According to PBEsol, AuPd₂Y₂ [P4/mbm, #127] (remark: doubtful) has a density of states within about 0.2 eV of the Fermi level of 0.532 states/eV per atom.

According to HSE06, a (010) slab of Ni₅Ir [Cm, #8] (3.8 Å slab) has a density of states within about 0.2 eV of the Fermi level of 0.170 states/eV per atom, a spin polarisation near the Fermi level of -8.11 % and a largest spin moment on one atom of 1.244 μB.

According to HSEsol+SOC, a (110) slab of Ir₂Sc₃Mg [P4/mmm, #123] (6.6 Å slab) (remark: doubtful) has a density of states within about 0.2 eV of the Fermi level of 0.684 states/eV per atom.

At the HSE06 level, a (110) slab of La₅Mg₄Ca [P4/mmm, #123] (5.6 Å slab) shows a density of states within about 0.2 eV of the Fermi level of 0.901 states/eV per atom.

At the PBEsol level, a (112̄0) slab of Pd₃Mo [R3̄m, #166] (5.5 Å slab) shows a density of states within about 0.2 eV of the Fermi level of 0.986 states/eV per atom.

At the HSE06 level, a (110) slab of NbZr₂HfN₄ [P4/mmm, #123] (4.5 Å slab) shows a density of states within about 0.2 eV of the Fermi level of 0.412 states/eV per atom.

According to PBEsol, a film, in (100) orientation, of CrP₂ (chromium diphosphide) (film thickness ~7 Å) has a density of states within about 0.2 eV of the Fermi level of 0.566 states/eV per atom.

According to r2SCAN, Au₂Pd₂V [I4/mmm, #139] has a density of states within about 0.2 eV of the Fermi level of 0.830 states/eV per atom.

According to PBEsol, a (010) slab of BiSn₂Au₃ [P2₁/m, #11] (8.4 Å slab) has a density of states within about 0.2 eV of the Fermi level of 0.435 states/eV per atom.

At the LDA level, an atomically thin sheet of CoTe (cobalt(II) telluride) [P4/nmm, #129] (number of layers: 3) shows a density of states within about 0.2 eV of the Fermi level of 0.985 states/eV per atom.

According to HSE12s, a (010) slab of Ag₄Au₃ [Immm, #71] (6.1 Å slab) (remark: doubtful) has a density of states within about 0.2 eV of the Fermi level of 0.311 states/eV per atom.

According to LDA, a (100) slab of NiRhMo₂ [I4/mmm, #139] (3.7 Å slab) has a density of states within about 0.2 eV of the Fermi level of 1.178 states/eV per atom.

At the HSE06 level, the (110) surface of AuCu2Zn [Pmm2] (6.5 Å film) (remark: doubtful) shows a density of states within about 0.2 eV of the Fermi level of 0.296 states/eV per atom.

At the HSE06 level, a (110) slab of Sn₃ZnMg₄ [P4/mmm, #123] (9.1 Å slab) (remark: doubtful) shows a density of states within about 0.2 eV of the Fermi level of 0.221 states/eV per atom.

At the r2SCAN level, CuPtCo [I4mm, #107] shows a density of states within about 0.2 eV of the Fermi level of 0.578 states/eV per atom, a mean Fermi velocity of 4.485 10⁵ m/s, a spin polarisation near the Fermi level of -47.50 % and a largest spin moment on one atom of 2.042 μB.

According to PBEsol, PtTe₅ [P2/m, #10] has a density of states within about 0.2 eV of the Fermi level of 0.313 states/eV per atom, a shear modulus (Hill average) of 24.10 GPa, a Young's modulus (Hill average) of 61.35 GPa, a Poisson's ratio (Hill average) of 0.273, a longitudinal speed of sound in a polycrystal of 3.073 km/s and a transverse speed of sound in a polycrystal of 1.718 km/s.